a vacancy of O at the 180° domain wall on (100) in polar orthorhombic (Pca21) Hf0.5Zr0.5O2, with the tetragonal pattern kept and the polar layers in register, cations ordered in planes that alternate along c, charge +2, defect at (0.25, 0.75, 0.25) of the non-polar parent's cell, 3-fold O site, one defect per 51 Å² of wall by LDA on r2SCAN+rVV10 geometries (remark: not checked against measurements; the defect changes its form as the wall passes; a layer can be half reversed, so the wall's places are only nominal; the periodic cell distorts the wall's potential step; the wall slides freely from some places; the fixed cell favours places midway through a step; uncorrected for its images' field, which can attract the wall) => trapping energy of the defect at the domain wall, positive if attractive 0.774 eV
vacant O site at the 180° domain wall lying in the (110) plane of the polar o-phase (Pca2₁) of HfO<sub>2</sub>, with the tetragonal pattern reversed and the polar layers in register, charge 0, defect at (0.25, 0.75, 0.25) of the non-polar parent's cell, 3-fold O site, one defect per 73 Å² of wall by PBEsol on r2SCAN+rVV10 geometries (remark: not checked against measurements) => trapping energy of the defect at the domain wall, positive if attractive 0.297 eV, absolute domain-to-domain energy difference of the defect 0.002 eV